DFT results

Q: What does a mean-field microkinetic model on optB88-vdW//rev-vdW-DF2 (worse than guessing on published processes) give for thermal ALD of Rh on Rh(111) from Rh(Me-amd)(CO)2, then O2 (doses: 10 Pa for 2 s then 100 Pa for 10 s, with 5 s purges, Me-amd: N,N'-dimethylacetamidinate) (remark: this model missed its lab check; the model has no sink for the precursor's carbon, so any that stays limits growth; unlimited, CVD-like growth from an endless supply of gas, with solid C favoured)?
A: The net Rh deposition per ALD cycle at 400 °C is 37 atoms/nm².